| Compound | Symmetry | System | Theory | Remark | Result |
|---|---|---|---|---|---|
| ReMo2TaSe8 | Pmm2, No. 25 | - | rVV10 | doubtful: the cells may be in different spin or electronic states, so their differences needn't come from the stated change | mean density of states in a window of roughly ±0.4 eV centred on E$_F$ 0.471 states/eV per atom; Voigt–Reuss–Hill shear modulus 29.30 GPa; polycrystalline Young's modulus (Hill) 73.20 GPa |
| Hf$_2$NbAl (010) surface | Cmcm | slab thickness = 14.8 Å | DFT-PBEsol | - | mean density of states in a window of roughly ±0.2 eV centred on E$_F$ 1.053 states/eV per atom |